Simulation summary

At the r2SCAN meta-GGA level, tetragonal RuMoVTa (space group P4mm) (biaxial ε∥ = +1%, (100) plane) shows a mean atomic volume of 15.3 Å³ per atom. According to HSE06 hybrid DFT, monoclinic PtLi₂K₂O₄ (space group C2/m) has a mean atomic volume of 12.0 Å³ per atom. According to EAM (force field), tetragonal CuPd₃ (space group P4/mmm) has a mean atomic volume of 14.1 Å³ per atom. At the PET-OMat-S (machine-learned potential) level, Ti6Nb2VZn3 (space group Cmmm) (-1.2% biaxial strain in the (001) plane) shows a mean atomic volume of 16.3 Å³ per atom. According to PET-OMat-S (machine-learned potential), tetragonal ordered W₁.₅Mo₁.₅Rh (space group P4̄m2) has a mean atomic volume of 15.5 Å³ per atom. According to MACE-MPA-0 (machine-learned potential), tetragonal SnAuCu (space group I4/mmm) (uniaxially strained by +1.5% along [110]) has a mean atomic volume of 19.0 Å³ per atom. At the r2SCAN meta-GGA level, stannite Cu2ZnSiTe4 (space group I-42m) (at 6 GPa) shows a mean atomic volume of 24.4 Å³ per atom. At the DFT (PBEsol) level, tetragonal Pt₄BP (space group P4/mmm) shows a mean atomic volume of 14.0 Å³ per atom. According to DFT (PBEsol), orthorhombic Ni₃Sr₂ (space group Immm) has a mean atomic volume of 19.5 Å³ per atom. At the DFT (PBEsol) level, rhombohedral In₂YKI₆ (space group R3) shows a mean atomic volume of 44.2 Å³ per atom. At the DFT (PBEsol) level, RbCsY2Se4 (space group P-6m2) shows a mean atomic volume of 30.4 Å³ per atom. According to DFT (PBEsol), tetragonal ordered SrSe₀.₇₅Te₀.₂₅ (space group I4/mmm) has a mean atomic volume of 31.4 Å³ per atom.